DFT results

neon–phosphorus neutral-atom pair in isolation, zero of energy at infinitely separated atoms, lowest electronic state obtained by scalar-relativistic PBE0 (remark: not checked against measurements) → interaction energy (0.35 Å apart) 996.2 eV, interaction energy (0.4 Å apart) 718.4 eV, interaction energy (0.45 Å apart) 539.3 eV, interaction energy (0.5 Å apart) 419.9 eV, interaction energy (0.6 Å apart) 260.3 eV, interaction energy (0.7 Å apart) 149.5 eV
solid In(C7H14NOS)3 (C7H14NOS has SMILES CC(C)N(C(=O)[S-])C(C)C), molecular solid, P-1, 2 f.u. per primitive cell by r2SCAN+rVV10//rev-vdW-DF2 (remark: the same calculation in rev-vdW-DF2 missed its lab check on differences between like compounds; melting and decomposition are ignored; a very soft mode may overstate the entropy and pressure) → log10 of the vapor pressure in Pa (25 °C) -11.7, log10 of the vapor pressure in Pa (200 °C) 0.5, log10 of the vapor pressure in Pa (250 °C) 2.5, log10 of the vapor pressure in Pa (300 °C) 4.1, sublimation temperature at a vapor pressure of 1 Torr 513 K
Sb-substituted 4H-SiC (P63mc, 2.78% of Si atoms replaced, dopant density 1.3×10²¹ cm⁻³), ordered neutral k-site dopants, 4 C neighbors, undoped-host lattice (r2SCAN), site sym. 3m, w/o SOC by HSE06 on r2SCAN geometries (remark: not checked against measurements; another form is close in energy, and other methods may prefer it) → Fermi level above the conduction band edge (undoped host with as many electrons in rigid bands) 0.377 eV, density of states at the Fermi level (undoped host with as many electrons in rigid bands) 7.6e+21 per eV per cm³
reaction Rh(MeCp)(chd)* → Rh(cyclo[C(CH2)CHCHCHCH])(chd)* + H* on Rh(211), chd: 1,3-cyclohexadiene by RPBE//rev-vdW-DF2 → activation barrier from the adsorbed reactant 0.59 eV, energy of the transition state relative to the gas-phase reactant 0.51 eV